Formula; Symmetry; Case; Functional; Remark; Result
L12 Ni₃Fe(1 1 1) surface; No. 221; 8.0 Å film; WC; -; work function 4.9 eV
WMoS₃Te; No. 156; neutral molybdenum antisite on the tungsten site, 24-atom cell, from the pure elements; rev-vdW-DF2; -; defect formation enthalpy ΔH_f -0.2 eV
NaLaTe2; R-3m; (10-10) surface, 7.9 Å film; vdW-DF-C09; -; IP 5.1 eV
Mg3Zn3SSe5; Cm; -; PET-MAD-S 1.6 (machine-learned potential); -; cell volume per atom 24 Å³ per atom
MnFe2Ni3; Pmmm; -; GGA-PBEsol; -; cell volume per atom 11 Å³ per atom
BiSbSTe₂; No. 160; sheet, 1 layer; revPBE+D3; -; calculated lowest direct band-gap energy E_dir 1.214 eV
HfZrGe2O8; I-4m2; -; GGA-PBE; -; cell volume per atom 12 Å³ per atom
indium aluminum arsenide (In₂AlAs₃); No. 119; (1 0 0)-oriented surface, 8.4 Å film; GGA-PBEsol; -; surface energy per unit area 0.6 J m-2
GeC₂Si₅; No. 38; neutral germanium-site vacancy, 32-atom cell; WC; doubtful: the average over energy may be far from the value at the Fermi level itself, and can even change the other way; electronic DOS in a window of about ±0.4 eV centered on the Fermi energy 0.172 states/eV per atom
Pt5S2Se8; P-3m1; Sb substituting for Se (site 2 of 4), 3.12% Sb; PBE+D3(BJ); -; electronic DOS in a window of about ±0.4 eV centered on the Fermi energy 0.248 states/eV per atom
Ba2ZrRuO6; C2/m; -; r²SCAN; doubtful: it includes the strain energy of another functional's geometry; enthalpy of formation -2.7 eV/atom
InGaAs2; P3m1; neutral As interstitial, 36-atom cell; LDA; doubtful; "net magnetic moment of the simulation cell (spin only) 0.164 μ_B; max. atomic spin moment m_s 0.050 μ_B"
Co-Cu compound CoCu₄; No. 12; -; MEAM (force field); -; bulk modulus B_0 157 GPa
MgCdSSe; P3m1; (11-20) surface, 12.5 Å film; MACE-MPA-0 (machine-learned potential); -; surface energy per unit area 0.4 J m-2
CoCu2; I4/mmm; (110) surface, 6.9 Å film; GGA-PBEsol; -; surface energy per unit area 2.1 J m-2
Mg-Hg compound Mg₂Hg; No. 62; (1 0 0)-oriented surface, 6.1 Å film; GGA-PBEsol; -; "average nearest-neighbor distance 2.853 angstrom; geometric slab thickness excluding atomic radii 4.473 angstrom; minimum nearest-neighbour distance 2.813 angstrom"